Computed values

alpha-Al2O3 [R-3c], interstitial Mo, charge +1, spin 1/2, about Ci symmetry, nucleus: Al with 6 O at 1.84 to 1.97 Å, 3.69 Å from the atom with the most spin, mean of 2 alike; r²SCAN on HSE06 geometries (remark: the isotropic part lacks core polarization); isotropic ²⁷Al hyperfine coupling a: 9.42 MHz; axial ²⁷Al hyperfine coupling b (A∥ = a + 2b): 0.84 MHz
In2O3 (Ia-3) with Bi on 6.25% of the In sites (1.9×10²¹ cm⁻³), periodic array of neutral dopants, site beside 6 O, at the undoped r2SCAN lattice, site symmetry -3, no spin-orbit coupling; TASK on r²SCAN geometries (remark: not checked against measurements; another form is close in energy, and other methods may prefer it; the conduction band edge is ill-defined); shift on doping of the lowest level into which the conduction band edge splits: -1.958 eV; spectral weight of the lowest level into which the conduction band edge splits: 33 %; shift on doping of the second-lowest level into which the conduction band edge splits: 0.634 eV; spectral weight of the second-lowest level into which the conduction band edge splits: 64 %
rutile tin dioxide [No. 136], hydrogen–zinc defect pair (H_i–Zn_Sn), charge 0, spin 1/2, about C1 symmetry, nucleus: Sn with 6 O at 2.05 to 2.08 Å, 4.8 Å from the atom with the most spin; r²SCAN on HSE06 geometries; net spin on the atom (in its Voronoi cell): 0.000 electrons
silicon dangling bond back-bonded to three silicon atoms near the interface of SiO2 with Si(001), 0.7 Å into the Si from interface 2, total charge 0, reaction: Si-F + H2O → Si-OH + HF; r²SCAN+rVV10 (remark: one path at one site in one model; not checked against measurements); energy of the initial state relative to the neutral passivated site alone and H2O in the gas: -0.44 eV; energy of the transition state relative to the neutral passivated site alone and H2O in the gas: 0.69 eV; energy of the final state relative to the neutral passivated site alone and H2O in the gas: -0.19 eV
InP (indium phosphide) [No. 216], oxygen on the phosphorus sublattice at the P-core 30° Shockley partial dislocation, Burgers vector 1/6⟨112⟩, line along ⟨110⟩, glide plane (111), core structure: glide set, with its core atoms paired along the line, one defect per 16.7 Å of line; r²SCAN (remark: not checked against measurements); transition level above the bulk valence band (+1/0, in the bulk): 0.87 eV
reaction Ru(cymene)(chd)* → Ru(chd)* + cymene* on Ru(10-15) precovered with 5.9 CO per nm², 1.69 nm² cell, chd: 1,3-cyclohexadiene, cymene: p-cymene; harmonic transition-state theory on rev-vdW-DF2 (remark: this method missed its lab check on clean surfaces' barriers; an adsorbate's ring lies on the surface, and has nearly left its metal; the barrier may be too high, as the path starts above the reactants' lowest state; only an estimate, as no saddle converged; may be too fast, as any rise to the separated fragments isn't counted); log10 of the forward rate constant in s⁻¹ (200 °C): -2.6; log10 of the forward rate constant in s⁻¹ (300 °C): 0.2; log10 of the forward rate constant in s⁻¹ (400 °C): 2.2
Cl-for-O substitution in amorphous In-Ga oxide with 1 In to every 2 Ga, at an O position whose bonds measured 1.94 and 1.97 Å to Ga and 2.19 Å to In before the defect was introduced; HSE06 (relaxed in HSE06) (remark: a learned potential made the glass; not checked against measurements; one site in one model); reaction energy of filling the O vacancy (negative if favourable) (from ½Cl2, charge +2 when empty and +1 when filled, Fermi level at the conduction band minimum): -1.25 eV
a Si vacancy near the interface of SiO2 on 4H-SiC(1-100), 5.5 Å into the 4H-SiC from interface 1, at a site bonded to 4 C; HSE (remark: one site in one model; this method missed its lab check); isotropic C-13 hyperfine coupling of the atom with the most spin (charge state -2): 68.3 MHz
gaseous (CF3)2CO, name: hexafluoroacetone; G0W0@ωB97X-D3(BJ)//ωB97X-D3(BJ); binding energy of occupied level 7 (counted from the highest, with levels of like energy grouped): 17.1 eV; binding energy of occupied level 8 (counted from the highest, with levels of like energy grouped): 17.9 eV; binding energy of occupied level 9 (counted from the highest, with levels of like energy grouped): 18.5 eV
amorphous In-Zn mixed oxide with a molar In-to-Zn ratio of 2:1, O atom (bonded to 4 In; 2.90 Å from the defect) at an O vacancy holding one H (charge +1; as H on metal; the missing O was bonded to 3 In and 1 Zn; nearest metals In at 1.9 Å, In at 2.3 Å, In at 2.3 Å, Zn at 2.7 Å and In at 3.3 Å); r²SCAN (remark: not checked against measurements; a learned potential made the glass; without the cell's charged background, about 0.2 eV higher per unit of positive charge; with the core hole its sign may differ); initial-state O 1s binding-energy shift (relative to its element's mean in the defect-free film): -0.14 eV; initial-state O 1s binding-energy shift (relative to the same atom without the defect): 0.08 eV
clean Cu(111) surface, reacted GaBr3 (split into BrGa (on Cu) and 2 × Br (on Cu)), coverage 1.14 × 10¹⁴ cm⁻²; r²SCAN on r²SCAN+rVV10 geometries (remark: other products may be lower); work function with the adsorbate: 5.19 eV
SiHCl3* → SiHCl2* + Cl* step on a CoSi(100) slab with Co/Si termination and 2.6 acac per nm² already adsorbed, 1.56 nm² cell, acac: acetylacetonate; RPBE//rev-vdW-DF2 (remark: a lower path may have been missed; DFT didn't follow the whole path); reverse activation barrier from the separately adsorbed products: 2.05 eV; energy of the transition state relative to the gas-phase reactant: 2.12 eV